{"compound": "NbZn2Ga", "space_group": "P4/mmm", "method": "DFT-r2SCAN", "calculated bandgap [eV]": 0.00}
{"compound": "Cd2HgZnTe4", "space_group": "P3m1", "system": "+2.25% shear strain between [0001] and [11-20]", "method": "DFT (LDA)", "calculated bandgap [eV]": 0.23}
{"compound": "Ba2ZnAsSb", "space_group": "P21/m", "method": "DFT (LDA)", "remark": "doubtful: the gap is so narrow that the bands may be crossed or inverted", "calculated bandgap [eV]": 0.12}
{"compound": "AgLaYAl", "space_group": "F-43m", "system": "on the lattice of MgLaYAl", "method": "LDA (VWN)", "calculated bandgap [eV]": 0.00}
{"compound": "Ba3OS2", "space_group": "P-3m1", "method": "DFT-HSE06", "calculated bandgap [eV]": 3.08}
{"compound": "RbC2O2", "space_group": "C2/m", "method": "DFT-HSE06", "calculated bandgap [eV]": 4.23}
{"compound": "Cu2CdPbS2Se2", "space_group": "Fmm2", "method": "optB86b-vdW", "calculated bandgap [eV]": 0.00}
{"compound": "Ba2Ni2SnSbGe4", "space_group": "Amm2", "method": "DFT-HSE06", "calculated bandgap [eV]": 0.00}